Simulation summary

When hexagonal KGaO₂ (potassium metagallate) in P6₃/mmc (on the lattice of KScO2) is calculated with PBEsol, the static dielectric constant ε_0 is 18.2.
When orthorhombic TaNbSb₂O₁₀ in Amm2 is calculated with r2SCAN, the static dielectric constant ε_0 is 11.4.
We ran PBEsol on cubic RbGaH₄ in F4̄3m (+1% biaxial strain in the (111) plane, other dimensions held) and found that its static dielectric constant ε_0 is 6.0.
We ran PBEsol on monoclinic Ba₅S₄Se in C2/m and found that its static dielectric constant ε_0 is 14.7.
We ran PBEsol on rhombohedral K₂ClBr in R3̄m and found that its static dielectric constant ε_0 is 5.3.
When RaSrPd2O6 in P3m1 is calculated with r2SCAN, the static dielectric constant ε_0 is 15.3.
When rhombohedral BaCdO₂ in R3̄m is calculated with PBEsol, the static dielectric constant ε_0 is 28.2.
When monoclinic CsK₃Au₂P₂ in Pm is calculated with r2SCAN (remark: doubtful), the static dielectric constant ε_0 is 13.1.
When Na2SrPbBr6 in R3 is calculated with PBEsol, the static dielectric constant ε_0 is 8.5.
When Na3BaCa2P2Sb in Amm2 is calculated with r2SCAN (remark: doubtful), the static dielectric constant ε_0 is 23.7.
We ran PBEsol on orthorhombic RbNa₂H₃ in Immm and found that its static dielectric constant ε_0 is 9.3.
We ran PBEsol on tetragonal InAl₂P₂As in I4̄m2 and found that its static dielectric constant ε_0 is 11.9.
When monoclinic MgZn₅SSe₅ in Pm is calculated with r2SCAN, the static dielectric constant ε_0 is 8.9.
We ran r2SCAN on rhombohedral PbSc₂SnO₆ in R3 and found that its static dielectric constant ε_0 is 22.0.
When monoclinic Y₂Ag₂Se₃S in Cm (at 8 GPa) is calculated with PBEsol, the static dielectric constant ε_0 is 15.6.
When Na2MgCl4 in Cmmm is calculated with r²SCAN+D4, the static dielectric constant ε_0 is 4.8.